Calculated properties

| formula | space group | case | method | remark | work function [eV] |
|---|---|---|---|---|---|
| B1 ScN | - | (001) facet, 11.3 Å thick film | GGA-PBEsol | - | 3.6 |
| rhombohedral ZnAl | R-3m | (11-20) facet, 8.6 Å thick film | WC | - | 3.8 |
| tetragonal HfCoNiSi2 | I-4m2 | (100) facet, 3.7 Å thick film | r²SCAN | - | 4.4 |
| monoclinic VSnSe4 | P2/m | freestanding sheet, 2 layers thick | PBE+D3(BJ) | - | 5.4 |
| MoNiSi | - | (110) film, about 10 Å thick (on the ordered crystal's own axes), with Nb for the outermost Mo | r²SCAN | doubtful | 4.5 |
| orthorhombic ZrPtSi | Pnma | (001) facet, 18.8 Å thick film | GGA-PBEsol | - | 4.0 |
| orthorhombic TaVP2 | Imm2 | (010) facet, 4.9 Å thick film | GGA-PBE | - | 4.7 |
| HfNbS4 | P2/m | sheet, 1 layer | PBE+D3(BJ) | - | 5.4 |